{"formula": "fluorite-type PtAl2", "sg": "Fm-3m", "case": "(311) surface, 3.6 Å film", "xc": "r2SCAN", "vacuum work function [eV]": 4.3}
{"formula": "Pd5Ag", "case": "(010) surface slab, about 12 Å thick, with gold in place of the outermost palladium", "xc": "PBEsol", "vacuum work function [eV]": 5.3}
{"formula": "NbCoCuIn(110) surface", "sg": "F-43m, No. 216", "case": "10.8 Å thick film", "xc": "vdW-DF-cx", "vacuum work function [eV]": 4.6}
{"formula": "ScHf2Zr3N6", "sg": "C2/m", "case": "(010) surface, 4.8 Å film", "xc": "PBEsol", "vacuum work function [eV]": 3.4}
{"formula": "Sc4Rh2NiGa(10-10) surface", "sg": "R-3m, No. 166", "case": "3.9 Å thick film", "xc": "PBEsol", "vacuum work function [eV]": 3.2}
{"formula": "Mg3Y3Ir2Au(10-10) surface", "sg": "P-62m, No. 189", "case": "19.1 Å thick film", "xc": "r2SCAN", "vacuum work function [eV]": 3.0}
{"formula": "ZrMo2B4(100) surface", "sg": "Immm, No. 71", "case": "7.8 Å thick film", "xc": "r2SCAN+D3(BJ)-ATM", "vacuum work function [eV]": 4.3}
{"formula": "IrAl2(001) surface", "sg": "Cmcm, No. 63", "case": "7.1 Å thick film", "xc": "PBEsol", "vacuum work function [eV]": 4.5}
{"formula": "Hf2S3", "sg": "R-3", "case": "(11-20) surface, 12.1 Å film", "xc": "r2SCAN", "vacuum work function [eV]": 4.4}
{"formula": "BaPb3(0001) surface", "sg": "R-3m, No. 166", "case": "5.7 Å thick film", "xc": "PBEsol", "vacuum work function [eV]": 2.7}
{"formula": "ordered Hf0.5Ti0.5N(100) surface", "sg": "C2/m, No. 12", "case": "13.9 Å thick film", "xc": "PBEsol", "vacuum work function [eV]": 3.5}
{"formula": "Sc4ZrN5(010) surface", "sg": "Immm, No. 71", "case": "4.5 Å thick film", "xc": "HSE06", "vacuum work function [eV]": 2.0}
{"formula": "SrAg2GeSi", "sg": "I4mm", "case": "(100) surface, 4.4 Å film", "xc": "PBEsol", "vacuum work function [eV]": 3.6}
{"formula": "Fe4Ni", "sg": "R-3m", "case": "(10-11) surface, 8.4 Å film", "xc": "r2SCAN", "vacuum work function [eV]": 4.3}
{"formula": "Zr2Al3", "sg": "P4/m", "case": "(110) surface, 14.0 Å film", "xc": "HSE06", "vacuum work function [eV]": 3.6}
{"formula": "GaAl3N3Sb", "sg": "P3m1, No. 156", "case": "freestanding sheet, number of layers: 1", "xc": "r2SCAN+rVV10", "remark": "doubtful: the differences between the cells may be largely numerical noise or rounding", "vacuum work function [eV]": 4.7}
{"formula": "TiRh2(010) surface", "sg": "Cmmm, No. 65", "case": "11.8 Å thick film", "xc": "r2SCAN", "vacuum work function [eV]": 4.9}
{"formula": "LiCo6Ge6", "sg": "P6/mmm", "case": "(10-11) surface, 11.2 Å film", "xc": "PBEsol", "vacuum work function [eV]": 4.9}
{"formula": "ZrMo4", "case": "(100) surface slab, thickness ≈ 7 Å, indexed as {210} in the underlying cubic cell, Cr substituted for the outermost Mo", "xc": "HSE12s+SOC", "vacuum work function [eV]": 4.3}
{"formula": "CaPtCuGa2(100) surface", "sg": "P4/nmm, No. 129", "case": "4.3 Å thick film", "xc": "HSE06", "vacuum work function [eV]": 3.2}
{"formula": "AgCu4Al3(11-20) surface", "sg": "P3m1, No. 156", "case": "6.8 Å thick film", "xc": "PBEsol", "vacuum work function [eV]": 4.4}
{"formula": "L12 TiAl3", "sg": "Pm-3m", "case": "(111) surface, 6.8 Å film", "xc": "rev-vdW-DF2", "vacuum work function [eV]": 4.6}
{"formula": "BaNbRhAs2", "sg": "I-4m2", "case": "(100) surface, 10.2 Å film", "xc": "PBEsol", "vacuum work function [eV]": 3.8}
{"formula": "TiSnTaS6", "sg": "Cm, No. 8", "case": "freestanding sheet, 2L", "xc": "BEEF-vdW", "vacuum work function [eV]": 5.9}
{"formula": "Bi2In3SbTe9", "case": "neutral vacancy on the Bi sublattice (V(Bi)) in a sheet, 30 atoms per supercell", "xc": "PBEsol", "remark": "doubtful", "vacuum work function [eV]": 4.7}
{"formula": "Sc6ZnAl5", "sg": "Cmmm", "case": "(010) surface, 14.2 Å film", "xc": "PBEsol", "vacuum work function [eV]": 3.8}
{"formula": "BaMg3La2", "sg": "P4/mmm", "case": "(110) surface, 11.3 Å film", "xc": "HSE06", "vacuum work function [eV]": 2.8}
{"formula": "TiCoGe2(100) surface", "sg": "P4/nmm, No. 129", "case": "3.7 Å thick film", "xc": "r2SCAN", "vacuum work function [eV]": 4.6}
{"formula": "Ta6Ru5Rh", "case": "(100) surface slab, thickness ≈ 12 Å, indexed as {110} in the underlying tetragonal cell", "xc": "r2SCAN", "vacuum work function [eV]": 4.5}
{"formula": "CaZn2Al2(110) surface", "sg": "P4/nmm, No. 129", "case": "8.3 Å thick film", "xc": "OFR2", "vacuum work function [eV]": 3.8}
{"formula": "Mg3Y3IrZn2(10-10) surface", "sg": "P-62m, No. 189", "case": "18.5 Å thick film", "xc": "mTASK", "vacuum work function [eV]": 2.5}
{"formula": "Ta3TiC3Si(010) surface", "sg": "Cm, No. 8", "case": "7.6 Å thick film", "xc": "WC", "vacuum work function [eV]": 3.5}